{"formula": "cubic SbRh3", "sg": "Pm-3m, No. 221", "xc": "r²SCAN", "resistivity ρ at 300 K [μΩ cm]": 17.3}
{"formula": "hexagonal AgPdCa2P2", "sg": "P-6m2, No. 187", "xc": "r²SCAN", "resistivity ρ at 300 K [μΩ cm]": 16.9}
{"formula": "TaAgZn2", "sg": "P4mm", "case": "on the lattice of TaCuZn2", "xc": "PBEsol", "resistivity ρ at 300 K [μΩ cm]": 8.2}
{"formula": "trigonal MoW5N6", "sg": "P3m1, No. 156", "xc": "PBEsol", "resistivity ρ at 300 K [μΩ cm]": 51.9}
{"formula": "fcc Cu", "measured": "resistivity = 1.7 μΩ cm (fcc, 298 K)", "xc": "r²SCAN", "resistivity ρ at 300 K [μΩ cm]": 1.7}
{"formula": "trigonal Cu2Ir", "sg": "P-3m1, No. 164", "xc": "r²SCAN", "resistivity ρ at 300 K [μΩ cm]": 9.8}
{"formula": "Cu2Au", "sg": "Immm", "case": "on the lattice of Pd2Au", "xc": "PBEsol", "resistivity ρ at 300 K [μΩ cm]": 5.1}
{"formula": "rhombohedral AlZnCuBa", "sg": "R3m, No. 160", "xc": "r²SCAN", "resistivity ρ at 300 K [μΩ cm]": 31.1}
{"formula": "orthorhombic Al3Cu2PdZr2Sc", "sg": "Amm2, No. 38", "xc": "r²SCAN", "resistivity ρ at 300 K [μΩ cm]": 45.4}
{"formula": "tetragonal AlGa2CdLa", "sg": "I-4m2, No. 119", "xc": "PBEsol", "resistivity ρ at 300 K [μΩ cm]": 29.5}
{"formula": "tetragonal CoLaSi3", "sg": "I4mm, No. 107", "xc": "PBEsol", "resistivity ρ at 300 K [μΩ cm]": 26.8}
{"formula": "hexagonal Ag3In2Sr", "sg": "P6/mmm, No. 191", "xc": "r²SCAN", "resistivity ρ at 300 K [μΩ cm]": 30.2}
{"formula": "TaRu", "sg": "P4/nmm", "xc": "PBEsol", "resistivity ρ at 300 K [μΩ cm]": 38.9}
{"formula": "Ag", "sg": "Fm-3m", "measured": "resistivity = 1.59 μΩ cm (cubic, 293 K)", "xc": "PBEsol", "resistivity ρ at 300 K [μΩ cm]": 1.6}
{"formula": "orthorhombic W2TaHfSi2", "sg": "Fmm2, No. 42", "xc": "PBEsol", "resistivity ρ at 300 K [μΩ cm]": 47.4}
{"formula": "tetragonal Mo3TiNb4", "sg": "P4/mmm, No. 123", "xc": "r²SCAN", "resistivity ρ at 300 K [μΩ cm]": 31.2}